Simulation summary

1. NaBa3AuO6 (R-3c): r²SCAN bulk modulus 91 GPa
2. NbVIr2Ge2 (Pm): r²SCAN elastic constant (C46) -0.4 GPa
3. palladium selenate (PdSeO4) (C2/c): r²SCAN elastic constant (C44) 12.4 GPa, elastic constant (C55) 36.9 GPa, elastic constant (C66) 20.7 GPa, elastic constant (C15) -17.0 GPa, elastic constant (C25) 6.5 GPa, elastic constant (C35) -17.6 GPa
4. Sr2NiTaO6 (Fm-3m): HSE06 sizes of the largest moments within atomic spheres (Ni) 1.22 μB